trigonal SrAs2O6 [#162]
functional: PBEsol, with HSE06's band energies
weighted electron mobility μ(m*_DOS/me)^(3/2): 20 cm²/Vs
c-axis electron mobility: 46 cm²/Vs

tetragonal MgBeTe2 [#122]
functional: PBEsol, with HSE06's band energies
weighted electron mobility μ(m*_DOS/me)^(3/2): 57 cm²/Vs
c-axis electron mobility: 180 cm²/Vs